Simulation summary

HSE gives N on the O site adjacent to a H interstitial in wurtzite zinc(II) oxide (P63mc, #186) (charge +1, spin 1/2, about Cs symmetry, nucleus: Zn with 3 O at 1.90 to 1.93 Å and 1 H at 2.09 Å, 2.76 Å from the atom with the most spin) a zinc-67 nuclear quadrupole coupling constant (NQCC) of 53.9 MHz, an EFG asymmetry parameter η of 0.15, a Voronoi spin population of the atom of 0.004 electrons, a net s-electron spin within the atom's projector augmented-wave sphere of -0.002 electrons and an integrated d spin density inside the atomic PAW sphere of 0.006 electrons.